Simulation summary

crystal & space group & theory & result \\
\hline
Ni1 Pd6 Zn1 & P4/mmm & DFT-r2SCAN & net spin moment 0.27 μB per atom \\
PaIrAl & P-62m & DFT-r2SCAN & partial DOS of Pa 6d states at E$_F$ per eV and Pa atom 0.38; partial DOS of Pa 5f states at E$_F$ per eV and Pa atom 0.78; partial DOS of Ir 5d states at E$_F$ per eV and Ir atom 0.11; partial DOS of Al 3p states at E$_F$ per eV and Al atom 0.12 \\
As1 B2 Ta3 & P6$_3$/mmc & DFT-r2SCAN & magnitude of C$_Q$(As) 14.1 MHz; position of the highest-frequency peak in the arsenic NQR spectrum 7.07 MHz \\
Co3 Hf2 Mn1 & R-3m & DFT-r2SCAN & bulk elastic modulus 162 GPa \\
AuGeSi & Pmm2 & DFT-r2SCAN & reflectance at 450 nm 44 %; reflectance at 550 nm 44 %; reflectance at 633 nm 47 %; reflectance at 650 nm 48 % \\
Au2 In4 Yb1 & P2$_1$/m & DFT-r2SCAN & real permittivity ε′ at 633 nm -7.6; ε″(633 nm) 30 \\
Sc4 Se6 Y1 & Cmcm & DFT-r2SCAN & plasma frequency ω$_p$ 2.88 eV; rms Fermi velocity ⟨v_F²⟩^(1/2) 4.28 ×10⁵ m/s; ρ$_0$ × λ 26.8 ×10⁻¹⁶ Ω m²; lowest plasma frequency ω$_p$ 0.96 eV; plasma frequency along the direction where it is highest 3.48 eV; figure of merit ρλ along the optimal transport axis 18.6 ×10⁻¹⁶ Ω m² \\
RbTiSeS2 & P-1 & r2SCAN+rVV10 & magnitude of C$_Q$(Ti) 18.4 MHz; position of the highest-frequency peak in the titanium NQR spectrum 3.79 MHz; main component V$_{zz}$ of the EFG tensor at Se 49.8 ×10²¹ V/m²; η$_Q$(Se) 0.23 \\